Simulation summary

Within TASK on r2SCAN geometries, InGaZnO4 (R3m) doped with germanium to 4.9×10²⁰ atoms/cm³ (4% of the zinc sites) (Ga and Zn on separate crystal planes, periodically arranged neutral dopants, cell fixed to the undoped r2SCAN one, spin-orbit interaction omitted) (remark: the same calculation in HSE06 missed its lab check) is found to have a Fermi energy measured from the top of the valence band of 3.645 eV, a blue shift of the absorption edge of 0.983 eV, an electron effective mass from the plasma frequency of 0.397 mₑ and an unscreened plasma frequency of 1.85 eV.
Within TASK on r2SCAN geometries, Se-doped InSb (F-43m, 4.5×10²⁰ cm⁻³, 3.12% of Sb sites substituted) (periodically repeated neutral impurity, at the pure host's r2SCAN+rVV10 lattice constants, SOC not included) (remark: the same calculation in HSE06 missed its lab check; the Fermi level is uncertain; the sampled k-points may miss some valleys) is found to have a Fermi energy measured from the top of the valence band of 1.363 eV and a blue shift of the absorption edge of 1.055 eV.
Within r²SCAN, Si-doped BP (F-43m, 6.7×10²⁰ cm⁻³, 1.56% of B sites substituted) (periodic neutral impurities, r2SCAN lattice of the undoped host, spin-orbit coupling neglected) (remark: the same calculation in HSE06 missed its lab check) is found to have a Fermi energy measured from the top of the valence band of 1.555 eV, an electron effective mass from the plasma frequency of 0.381 mₑ and an unscreened plasma frequency of 1.56 eV.
ZnO in the P63mc structure containing 5.9×10²⁰ phosphorus impurities per cubic centimeter on 1.39% of the zinc lattice positions (ordered neutral dopants, r2SCAN lattice parameters of the pristine host, site symmetry 3m, spin-orbit coupling neglected) was studied in LAK on r2SCAN geometries (remark: the same calculation in HSE06 missed its lab check; the Fermi level is uncertain), where its Fermi energy measured from the top of the valence band equals 2.795 eV and its blue shift of the absorption edge equals 1.510 eV.